Calculations on the etch step (*Ge)(*Si)(*SiF)SiF + HF(g) → (*Si)(*SiF)SiF2 + *GeH (HF breaking the Si-Ge back bond; Ge in place of one of the site's Si neighbours) on Si(100)-2×1 with the dangling bond of every dimer atom saturated by one F (lateral cell size: 1.18 nm²) with rev-vdW-DF2//r2SCAN+rVV10 (remark: not checked against measurements) yield an adsorption energy ΔE_ads of the unreacted species (more negative = more strongly bound) of -0.34 eV and a reaction energy from separated reactants to product of -0.51 eV.

Calculations on the etch step (*O)3SiCl + H2O(g) → (*O)2SiCl(OH) + *OH (H2O breaking the Si-O back bond) on SiO2(101) surface in the α-cristobalite phase with a silanol number of 4.9 OH/nm² (single silanols) (lateral cell size: 1.63 nm²) with HSE06-D3(BJ)//r2SCAN+rVV10 (remark: not checked against measurements) yield an adsorption energy ΔE_ads of the unreacted species (more negative = more strongly bound) of -0.62 eV, a reaction energy from separated reactants to product of 0.01 eV and a product energy relative to the separated reactants at the best site found of -0.07 eV.